DFT results

With harmonic transition-state theory on RPBE//rev-vdW-DF2, we obtain for the reaction SiHCl3* → SiHCl2* + Cl* on Si-terminated Mo3Si(110) precovered with 7.4 Br per nm² (1.35 nm² cell) (remark: the barrier may be too high, as the path starts above the reactants' lowest state; the layer rearranges into a higher form than its reference, and a lower one may exist; a lower path may have been missed; the reactant is unbound in this method, so this means little) a lg(k$_{fwd}$/s⁻¹) at 200 °C of -25.0, a lg(k$_{fwd}$/s⁻¹) at 300 °C of -18.7 and a lg(k$_{fwd}$/s⁻¹) at 400 °C of -14.2.
Calculations on the reaction Rh(CH2CHCHCH2)(Cp)* → Rh(CH2CHCCH2)(Cp)* + H* on Rh(211) precovered with 7.3 CO per nm² (1.78 nm² cell) with harmonic transition-state theory on rev-vdW-DF2 (remark: this method missed its lab check on clean surfaces' barriers; may be too fast, as any rise to the separated fragments isn't counted) yield a lg(k$_{fwd}$/s⁻¹) at 200 °C of 5.6, a lg(k$_{fwd}$/s⁻¹) at 300 °C of 6.8, a lg(k$_{fwd}$/s⁻¹) at 400 °C of 7.8 and a log10 of the probability of reaction per impinging gas molecule at 300 °C, provided the layer does not block it of 0.0.
With harmonic transition-state theory on r²SCAN+rVV10//rev-vdW-DF2, we obtain for the reaction SiH$_2$I$_2$* → SiH$_2$I* + I* on Si-terminated NbSi$_2$(10$\bar{1}$2) precovered with 3.9 N(CH$_3$)$_2$ per nm² (1.53 nm² cell) (remark: the same calculation in rev-vdW-DF2 missed its lab check on clean surfaces' barriers; an adsorbed state may be short-lived; it may split as it lands; the layer rearranges into a higher form than its reference, and a lower one may exist; only an estimate, as no saddle converged) a lg(k$_{fwd}$/s⁻¹) at 200 °C of 5.0, a lg(k$_{fwd}$/s⁻¹) at 300 °C of 6.3 and a lg(k$_{fwd}$/s⁻¹) at 400 °C of 7.2.
With harmonic transition-state theory on RPBE//rev-vdW-DF2, we obtain for the reaction N2H4* → 2 NH2* on Ir(111) precovered with 2.5 Me-amd per nm² (1.61 nm² cell, Me-amd: N,N'-dimethylacetamidinate) a lg(k$_{fwd}$/s⁻¹) at 200 °C of 6.3, a lg(k$_{fwd}$/s⁻¹) at 300 °C of 7.4, a lg(k$_{fwd}$/s⁻¹) at 400 °C of 8.1 and a log10 of the reverse rate constant in s⁻¹ at 300 °C, per site at unit coverages of -2.3.
Calculations on CH$_3$CH(CH$_3$)OH* dissociation to CH$_3$CH(CH$_3$)O* and H* on C54-phase TiSi$_2$(131) with mixed Si/Ti termination (indexed with a < b < c) with harmonic transition-state theory on optB88-vdW//rev-vdW-DF2 (remark: the same calculation in rev-vdW-DF2 missed its lab check on barriers) yield a lg(k$_{fwd}$/s⁻¹) at 200 °C of 9.3, a lg(k$_{fwd}$/s⁻¹) at 300 °C of 9.9, a lg(k$_{fwd}$/s⁻¹) at 400 °C of 10.4, a log10 of the reverse rate constant in s⁻¹ at 300 °C, per site at unit coverages of 2.4 and a log10 of the reaction probability per gas-surface collision at 300 °C of 0.0.
Calculations on the reaction H2* + Br* → HBr* + H* on Sc/Si-terminated ScSi(010) (axes c < a < b) with harmonic transition-state theory on r²SCAN+rVV10//rev-vdW-DF2 (remark: the same calculation in rev-vdW-DF2 missed its lab check on barriers; probably too high; no saddle, and the path may rise further) yield a log10 of the forward rate constant in s⁻¹ at 200 °C, per site at unit coverages of -10.4, a log10 of the forward rate constant in s⁻¹ at 300 °C, per site at unit coverages of -6.5 and a log10 of the forward rate constant in s⁻¹ at 400 °C, per site at unit coverages of -3.7.
With harmonic transition-state theory on optB88-vdW//rev-vdW-DF2, we obtain for the reaction MoO2Cl2* → MoO2Cl* + Cl* on Mo(110) precovered with 7.1 CO per nm² (1.12 nm² cell) (remark: the same calculation in rev-vdW-DF2 missed its lab check on clean surfaces' barriers; it may split as it lands; may be too fast, as any rise to the separated fragments isn't counted) a lg(k$_{fwd}$/s⁻¹) at 200 °C of 11.6, a lg(k$_{fwd}$/s⁻¹) at 300 °C of 11.8 and a lg(k$_{fwd}$/s⁻¹) at 400 °C of 11.9.
Calculations on the reaction CCCC(C)O* → CCCCC* + O* on Al/Cu-terminated η2-CuAl(001) (axes b < c < a) with harmonic transition-state theory on rev-vdW-DF2 (remark: this method missed its lab check on barriers; the surface itself rearranges) yield a lg(k$_{fwd}$/s⁻¹) at 200 °C of 1.4, a lg(k$_{fwd}$/s⁻¹) at 300 °C of 3.5, a lg(k$_{fwd}$/s⁻¹) at 400 °C of 5.0 and a log10 of the reverse rate constant in s⁻¹ at 300 °C, per site at unit coverages of -4.1.
Calculations on the reaction Ni(CH2CHCH)* → Ni* + CH2CHCH* on Ni/Si-terminated NiSi(010) (axes b < a < c) with harmonic transition-state theory on r²SCAN+rVV10//rev-vdW-DF2 (remark: the same calculation in rev-vdW-DF2 missed its lab check on barriers) yield a lg(k$_{fwd}$/s⁻¹) at 200 °C of 3.4, a lg(k$_{fwd}$/s⁻¹) at 300 °C of 5.0, a lg(k$_{fwd}$/s⁻¹) at 400 °C of 6.2 and a log10 of the reverse rate constant in s⁻¹ at 300 °C, per site at unit coverages of 3.8.
Calculations on the reaction Ni(iPr-amd)2* → Ni(CH3CH(CH3)NC(CH3)NC(CH3)CH3)(iPr-amd)* + H* on Al/Ni-terminated NiAl(110) precovered with 0.6 iPr-amd per nm² (1.64 nm² cell, iPr-amd: N,N'-diisopropylacetamidinate) with harmonic transition-state theory on optB88-vdW//rev-vdW-DF2 (remark: the same calculation in rev-vdW-DF2 missed its lab check on clean surfaces' barriers; the layer rearranges into a higher form than its reference, and a lower one may exist; may be too fast, as any rise to the separated fragments isn't counted) yield a lg(k$_{fwd}$/s⁻¹) at 200 °C of -0.8, a lg(k$_{fwd}$/s⁻¹) at 300 °C of 1.7 and a lg(k$_{fwd}$/s⁻¹) at 400 °C of 3.5.
Calculations on the reaction Hf(N(CH3)2)2(NH3)(Cp)* → Hf(N(CH3)2)(NH3)(Cp)* + N(CH3)2* on Hf/N-terminated HfN(100) with harmonic transition-state theory on RPBE//rev-vdW-DF2 (remark: the barrier may be too low, as DFT didn't follow the whole path) yield a lg(k$_{fwd}$/s⁻¹) at 200 °C of 6.0, a lg(k$_{fwd}$/s⁻¹) at 300 °C of 7.2, a lg(k$_{fwd}$/s⁻¹) at 400 °C of 8.1 and a log10 of the reverse rate constant in s⁻¹ at 300 °C, per site at unit coverages of -0.4.
Calculations on the reaction Ta(HCl)NCl4* → TaNCl4* + HCl* on N-terminated ε-TaN(10-11) with harmonic transition-state theory on r²SCAN+rVV10//rev-vdW-DF2 (remark: the same calculation in rev-vdW-DF2 missed its lab check on barriers; no saddle, as the path falls straight to the products; a reactant or product has no intact minimum; further bonds break past the saddle) yield a lg(k$_{fwd}$/s⁻¹) at 200 °C of 10.2, a lg(k$_{fwd}$/s⁻¹) at 300 °C of 10.7 and a lg(k$_{fwd}$/s⁻¹) at 400 °C of 11.1.
With harmonic transition-state theory on r²SCAN+rVV10//rev-vdW-DF2, we obtain for the reaction Cu(Me-amd)* → Cu* + Me-amd* on Al-terminated θ-CuAl2(001) precovered with 15.7 Al per nm² (1.46 nm² cell, Me-amd: N,N'-dimethylacetamidinate) (remark: the same calculation in rev-vdW-DF2 missed its lab check on clean surfaces' barriers; the surface itself rearranges; an adsorbed state may be short-lived; may be too fast, as any rise to the separated fragments isn't counted) a lg(k$_{fwd}$/s⁻¹) at 200 °C of 7.2, a lg(k$_{fwd}$/s⁻¹) at 300 °C of 8.1 and a lg(k$_{fwd}$/s⁻¹) at 400 °C of 8.8.
With harmonic transition-state theory on RPBE//rev-vdW-DF2, we obtain for the reaction AlH(EtCp)* → Al(EtCp)* + H* on Al/Ir-terminated IrAl(110) (remark: an adsorbate's ring lies on the surface, and has nearly left its metal; DFT didn't follow the whole path) a lg(k$_{fwd}$/s⁻¹) at 200 °C of 5.6, a lg(k$_{fwd}$/s⁻¹) at 300 °C of 6.9 and a lg(k$_{fwd}$/s⁻¹) at 400 °C of 7.8.
With harmonic transition-state theory on RPBE//rev-vdW-DF2, we obtain for the reaction CHOH* → CH* + OH* on Al-terminated Ni2Al3(10-11) a lg(k$_{fwd}$/s⁻¹) at 200 °C of 10.6, a lg(k$_{fwd}$/s⁻¹) at 300 °C of 11.1, a lg(k$_{fwd}$/s⁻¹) at 400 °C of 11.5 and a log10 of the reverse rate constant in s⁻¹ at 300 °C, per site at unit coverages of -13.4.
With harmonic transition-state theory on r²SCAN+rVV10//rev-vdW-DF2, we obtain for the reaction HI* → H* + I* on Ru(0001) precovered with 9.8 CO per nm² (1.02 nm² cell) (remark: the same calculation in rev-vdW-DF2 missed its lab check on clean surfaces' barriers; the saddle is mainly another motion than the bond's breaking) a lg(k$_{fwd}$/s⁻¹) at 200 °C of 12.6, a lg(k$_{fwd}$/s⁻¹) at 300 °C of 12.6, a lg(k$_{fwd}$/s⁻¹) at 400 °C of 12.7 and a log10 of the reverse rate constant in s⁻¹ at 300 °C, per site at unit coverages of -2.6.